First-principles data

With PBE0-D3(BJ)/SMD//B3LYP-D4 with no outer waters, we obtain for the aqueous conversion of [La(C2H4O7P2)(H2O)5]⁻ (distorted dodecahedral, singlet, ligand bound by 3 phosphoryl O, protonated at alcohol O) to [La(C2H5O7P2)(OH)(H2O)6]⁻ (capped square antiprismatic, singlet, ligand bound by 2 phosphoryl O, protonated at alcohol O and phosphoryl O) (balanced by liquid water; ligand, in any protonation state: 1-hydroxyethane-1,1-diphosphonate) (remark: not checked against measurements) a standard Gibbs energy change at 25 °C of 24.2 kJ mol⁻¹.
With scalar-relativistic CCSD(T), we obtain for an isolated pair of neutral Si and Pb atoms (lowest electronic state found, classical scattering by the repulsive part of the potential, by centre-of-mass energy) (remark: not checked against measurements; less sure, as one determinant describes the pair poorly) a σ_MT(E = 1000 eV) of 1.40 Å².
With ωB97M-V//ωB97X-D3(BJ), we obtain for the gas-phase dissociation VH4⁺ (rearranged) → VH3⁺ (rearranged) + H (remark: not checked against measurements) an energy of dissociation at 0 K of 2.05 eV.
With RPBE, we obtain for the (32-53) twin boundary of WC-structured TaN (remark: not checked against measurements; a lower structure may exist) a W_sep of 3.05 J/m2.
Calculations on Ga on the N site in GaN (gallium(III) nitride) (net spin 1 μB at charge -1 and 0 μB at charge -2) with HSE06 (remark: such energies were too low in their lab check) yield a vertical optical transition energy for electron ionization at q = -2 of 0.57 eV and a photon energy of vertical emission on hole capture at charge -2, if radiative of 2.64 eV.
With DD-PBE0, we obtain for an interstitial O2 molecule in amorphous In-Zn oxide (In:Zn = 2:1) (at a site beside a void where it rests at charge 0 as a triplet O2 molecule, with O bonded to Zn at 2.33 Å, and O bonded to Zn at 2.35 Å) (remark: a learned potential made the glass; not checked against measurements, and a related check on crystals missed; one site in one model; includes a lasting rearrangement of the glass) an effective Hubbard correlation energy U of the defect of 0.28 eV.
Calculations on N at an interstitial site in cubic C (carbon) [Fd-3m] (charge +1, C2 but nearly C2v symmetry, local vibrational mode: the 2nd highest of 3, mostly of atoms other than the defect's N) with r2SCAN yield a Δν_harm (¹²C→¹³C, one C at 1.25 Å from defect N) of -29.7 cm^-1.
With r2SCAN+rVV10, we obtain for a short-circuited TiB2(0001)/Al0.67Sc0.33N(0001)/TiB2(0001) capacitor with a wurtzite film and Ti-terminated electrodes (8 cation planes thick, ordered alloy with zigzag chains of the rarer cation, AlB2-type TiB2 strained to fit the film, abrupt single-domain model) (remark: this method missed its lab check; the electrode is strained by up to 6.8%; sensitive to spin; includes any change in the interface's bonding) an electron barrier change ΔΦ_n upon polarization switching (away from the electrode minus toward it) of -1.19 eV, a change in electron barrier height on polarisation reversal (away from the electrode minus towards it, rescaled to a thick film) of -1.08 eV and an effective screening length λ_eff of -0.045 Å.
With r2SCAN+rVV10//rev-vdW-DF2, we obtain for an overlayer of CN on Si-terminated CoSi2(111) (1.12 nm² cell) (remark: not checked against measurements; the surface itself rearranges; at best metastable in rev-vdW-DF2) a mean formation energy per adsorbate at 11.7 per nm², referenced to CH4(g), NH3(g) and H2(g) of 3.20 eV and a mean formation energy per adsorbate at 13.5 per nm², referenced to CH4(g), NH3(g) and H2(g) of 3.58 eV.
With ωB97M-V//ωB97X-D3(BJ), we obtain for the gas-phase dissociative electron attachment e⁻ + InH(NEtMe) → InH⁻ + NEtMe (remark: not checked against measurements) a minimum energy thermochemically required for the reaction at 0 K of 0.78 eV.
Calculations on Ge–Si bond cleavage in Ge(SiH3)(OH)2-SiH3 (a cluster model of SiGe) by F⁻ in aqueous solution (3 further explicit waters, etchant at 1 mol/L, associative path) with r2SCAN-D4/SMD//B3LYP-D4 (remark: this method missed its lab check; the change with temperature is unreliable; ωB97M-V's barriers for Ge and SiGe are far above those from measured etch rates) yield a base-10 logarithm of the per-bond Eyring rate in s⁻¹ at 80 °C and an etchant concentration of 1 mol L⁻¹ of -6.3.
With r2SCAN+rVV10, we obtain for rutile TiO2 codoped with 1 Al_Ti and 1 F_O per 8 f.u. (lowest arrangement found, (101) film clamped to the lattice of IrO2, space group P1, the ideal rutile cell's axes) (remark: not checked against measurements; for one orientation of the dopants; undoped rutile TiO2 comes out much too soft; includes local shifts around the defects) an avg. Ti polar shift ∥ a of 0.010 Å, an average polar displacement of Ti along b of 0.012 Å, an average c-axis polar displacement of titanium atoms of 0.052 Å and an ionic polarization P_ion (nominal charges) of 9.0 μC/cm².